{"formula": "Ba3TaSe6", "sg": "C2/m", "xc": "HSE06", "remark": "doubtful: it includes the strain energy of another functional's geometry", "energy of formation [eV per atom]": -1.50}
{"formula": "Hf2N4Zr3", "sg": "P-3m1", "case": "+3% biaxial strain parallel to (0001)", "xc": "r2SCAN", "mean in-plane stress, positive in tension [GPa]": 11.84}
{"formula": "HfNi3P4PdTi2", "sg": "Pm", "xc": "HSE06", "volume [Å³ per atom]": 14.1}
{"formula": "CoNiRu2Si4", "sg": "Cmmm", "case": "+1% biaxial strain parallel to (010)", "xc": "r2SCAN", "energy relative to the unstrained cell [meV/atom]": 1.674, "mean in-plane stress, positive in tension [GPa]": 2.358}
{"formula": "Cu2LiY2", "sg": "P4/mbm", "case": "at 4 GPa", "xc": "AM05", "calculated band gap [eV]": 0.00}
{"formula": "ordered Ni2Si0.5Ge0.5", "sg": "Pmn21", "xc": "AM05", "remark": "doubtful: it includes the strain energy of another functional's geometry", "energy of formation [eV per atom]": -0.52}
{"formula": "Mn2Se6Ti", "sg": "P-3m1", "case": "at 1 GPa", "xc": "r2SCAN+rVV10", "net moment [μB per atom]": 0.67}
{"formula": "Cu2P2U", "sg": "P-3m1", "case": "+1.5% biaxial strain parallel to (10-10)", "xc": "TM", "net moment [μB per atom]": 0.40}